Simulation summary

MACE-MPA-0 (machine-learned potential) run on VRbP2S7 (C2, no. 5), neutral interstitial P, 33-atom cell, from the pure elements finished: formation energy = 0.9 eV
vdW-DF3-opt2 run on In2CuAgS4 (I-42m, no. 121) (remark: doubtful: it includes the strain energy of another functional's geometry) finished: formation energy = -0.5 eV/atom
HSE06 run on FeLiO3 (R-3, no. 148) finished: calculated widest gap near the Fermi level = 2.559 eV, calculated gap between filled and empty levels = 2.559 eV, largest spin moment on one atom = 2.758 μB
LDA run on Y3Ca5S8 (R-3m, no. 166), Hf atom occupying a Ca lattice site (site 1 of 3), 1 in 10 finished: density of states within about 0.4 eV of the Fermi level = 0.343 states/eV per atom
r2SCAN run on Zn6AgZr2 (P6/mmm, no. 191), (11-20) slab, 7.6 Å film finished: work function = 4.5 eV
PBEsol run on KNaCd2Sb2 (P-3m1), (11-20) surface, 9.6 Å film finished: surface energy = 0.3 J/m2
r2SCAN run on CdNa4As2 (R-3m, no. 166), (11-20) slab, 5.1 Å film finished: ionization energy = 3.2 eV
PBEsol run on AlAgZr (P-6m2, no. 187) finished: bulk modulus = 118 GPa
OFR2 run on TeSe (P2_12_12_1, no. 19) finished: calculated band gap = 0.0 eV; vs experiment: Se0.5Te0.5 (alloy, P3121): optical gap 0.75 eV (approximate, nominal composition, optical absorption)
PET-OMat-S+D3(BJ) (machine-learned potential) run on Cs2InBr2Cl3 (Fmm2) finished: volume = 38 Å³/atom
r2SCAN+rVV10 run on PbCO2Cl (C2/m) finished: calculated widest gap near the Fermi level = 3.504 eV, calculated gap between filled and empty levels = 3.504 eV
r2SCAN run on YGa3 (R-3m) finished: volume = 19 Å³/atom
r2SCAN+rVV10 run on Ru2MoTi3 (P4/mmm, no. 123) finished: density of states within about 0.4 eV of the Fermi level = 0.648 states/eV per atom
r2SCAN run on GaAl3As4 (I-42m) finished: calculated widest gap near the Fermi level = 1.803 eV, calculated gap between filled and empty levels = 1.803 eV; vs experiment: Ga0.25Al0.75As (alloy, F-43m): band gap 2.0 eV (300 K, indirect, Schottky barrier photoresponse)
PBEsol run on Pt2IrMo3 (P2/m, no. 10), (100) slab, 4.9 Å film finished: surface energy = 2.6 J/m2
GAM run on ordered Al0.5In0.5VO4 (C2/m, no. 12) finished: bulk modulus = 92 GPa